| crystal | symmetry | method | remark | result |
|---|---|---|---|---|
| η-TiNi3 | - | DFT (r2SCAN) | - | r.m.s. amplitude of thermal vibration of Ti along the c-axis at T = 298 K 0.066 Å; rms displacement of Ti perpendicular to c at 298 K 0.064 Å; r.m.s. amplitude of thermal vibration of Ni along the c-axis at T = 298 K 0.064 Å; rms displacement of Ni perpendicular to c at 298 K 0.064 Å |
| orthorhombic Ba2ZnHfS5 | Cmc2_1 | r2SCAN and r2SCAN+rVV10 | signs depend on the cell's orientation | clamped-ion electro-optic coefficient r51 0.37 pm/V; clamped-ion electro-optic coefficient r13 0.31 pm/V; clamped-ion electro-optic coefficient r33 -0.28 pm/V; clamped-ion electro-optic coefficient r23 -0.16 pm/V; clamped-ion electro-optic coefficient r42 -0.18 pm/V |